Simulation summary

We ran r²SCAN on Co2Cu (P2/m) (remark: doubtful: it includes the strain energy of another functional's geometry) and found that its energy of formation is 0.11 eV/atom.
When Hf2Nb2B3 (C2/m, monoclinic) is calculated with r²SCAN, the density is 9.280 g/cm³, the mean distance to the nearest neighbour is 2.282 Å, the lattice constant a is 10.91 Å, the lattice constant b is 3.398 Å, the lattice constant c is 5.669 Å and the β of the conventional cell is 101.8 °.
We ran HSE06+D3(BJ) on TiNb3S4Se4 (P3m1, trigonal) (at 3 GPa) and found that its density of states within about 0.4 eV of the Fermi level is 0.197 states/eV per atom, its spin polarisation near the Fermi level is -46.06 % and its largest spin moment on one atom is 0.546 μB.
We ran PBEsol+DMFT on Ca3V2O7 (I4/mmm, tetragonal) and found that its largest lasting moment of a d shell in the paramagnet is 0.384 μB, its largest instantaneous moment of a d shell is 1.569 μB and its mass enhancement of the quasiparticles is 1.627.
When SnMnO4 (P21/c, monoclinic) is calculated with r²SCAN, the net moment is 0.00 μB/atom.
When MgAu2Ga (Fm-3m, cubic) is calculated with PBEsol, the lowest optical phonon at the zone centre (negative if imaginary) is 71.37 cm⁻¹.
When In2AlP2As (Cm, monoclinic) (fixed In2GaP2As cell) is calculated with N12-SX, the computed smallest direct gap is 1.880 eV.
We ran PBEsol+DMFT on paramelaconite (Cu4O3) (under uniaxial strain of +0.75% in the [100] direction) and found that its largest lasting moment of a d shell in the paramagnet is 0.843 μB and its largest instantaneous moment of a d shell is 0.946 μB.